Calculated properties

Within LAK on r2SCAN geometries, an O atom (bonded to 2 In and 1 Ga at 1.85 to 2.06 Å) in low-density non-crystalline InGaZnO$_4$ (mass density 5.24 g/cm³) (defect-free, quenched sample 2) (remark: such values missed their lab check; a learned potential made the glass) is found to have a ¹⁷O quadrupole coupling C_Q (eQV_zz/h) of 4.76 MHz.